optPBE-vdW gives ZrVW2 (P4/mmm) a resistivity times mean free path, ρλ (in the basal plane) of 4.978 10⁻¹⁶ Ω m² and a resistivity times mean free path, ρλ (along c) of 9.142 10⁻¹⁶ Ω m².
DFT (PBEsol) gives the V-Co compound V2Co (I4/mcm, tetragonal) a resistivity times mean free path, ρλ (in the basal plane) of 11.30 10⁻¹⁶ Ω m², a resistivity times mean free path, ρλ (along c) of 9.164 10⁻¹⁶ Ω m², a Poisson's ratio (Hill average) of 0.356, a longitudinal speed of sound in a polycrystal of 6.627 km/s, a transverse speed of sound in a polycrystal of 3.130 km/s and an elastic Debye temperature of 455.4 K.
r2SCAN meta-GGA gives hafnium indium carbide (Hf2InC) (R3m, rhombohedral) a resistivity times mean free path, ρλ (in the basal plane) of 16.13 10⁻¹⁶ Ω m², a resistivity times mean free path, ρλ (along c) of 178.2 10⁻¹⁶ Ω m² and an energy relative to the P63/mmc structure of 28.68 meV/atom.
BLYP gives Pd (Fm-3m) (-0.8% uniaxial strain along [111]) a resistivity times mean free path, ρλ (in the basal plane) of 5.046 10⁻¹⁶ Ω m², a resistivity times mean free path, ρλ (along c) of 4.520 10⁻¹⁶ Ω m², an energy relative to the unstrained cell of 0.271 meV/atom and a uniaxial stress, positive in tension of -0.806 GPa.